NbMoRuCo3 (R3m) by PBEsol+DMFT -> largest lasting moment of a d shell in the paramagnet 0.434 μB, largest instantaneous moment of a d shell 1.832 μB, mass enhancement of the quasiparticles 1.497
NiAuS2 (P2/c, monoclinic) by PBEsol+DMFT -> largest lasting moment of a d shell in the paramagnet 0.170 μB, largest instantaneous moment of a d shell 1.062 μB, mass enhancement of the quasiparticles 1.235
InV2O6 (C2/m, monoclinic), (001) in-plane biaxial strain of +2.25%, no out-of-plane cell relaxation by PBEsol+DMFT -> largest lasting moment of a d shell in the paramagnet 0.455 μB, largest instantaneous moment of a d shell 1.496 μB, mass enhancement of the quasiparticles 1.728
MoNb7 (I4/mmm, tetragonal) by PBEsol+DMFT -> largest lasting moment of a d shell in the paramagnet 0.136 μB, largest instantaneous moment of a d shell 1.759 μB, mass enhancement of the quasiparticles 1.112
Mn6Te5S (R3, rhombohedral), [11-20] axis strained by +1.6%, remaining dimensions unchanged by PBEsol+DMFT -> largest lasting moment of a d shell in the paramagnet 4.786 μB, largest instantaneous moment of a d shell 4.808 μB
Pt4CoFe3 (C2/m, monoclinic) by PBEsol+DMFT -> largest lasting moment of a d shell in the paramagnet 2.596 μB, largest instantaneous moment of a d shell 2.828 μB
Pt2Pd2Rh (C2/m, monoclinic), cell parameters taken from RhNi2Pt2 by PBEsol+DMFT -> largest lasting moment of a d shell in the paramagnet 0.224 μB, largest instantaneous moment of a d shell 1.260 μB, mass enhancement of the quasiparticles 1.127
Al7Ni2Co3Pt2 (P2/m, monoclinic), +4.5% [010]/[100] shear strain by PBEsol+DMFT -> largest lasting moment of a d shell in the paramagnet 0.381 μB, largest instantaneous moment of a d shell 1.345 μB, mass enhancement of the quasiparticles 1.499